HISS gives an O vacancy with 2 Al in place of 2 Hf beside it near the interface of amorphous HfO2 on amorphous InGaZnO4 (0.0 Å into the amorphous HfO2 from interface 1) (remark: one site in one model; includes a wider rearrangement of the stack; a lower structure may be missing; a hybrid's energy for a metal is a doubtful reference; not checked against measurements) a passivation reaction energy (negative if exothermic) exchanging atoms with fcc Al and hcp Hf (Fermi level at mid-gap of amorphous InGaZnO4) of 7.60 eV.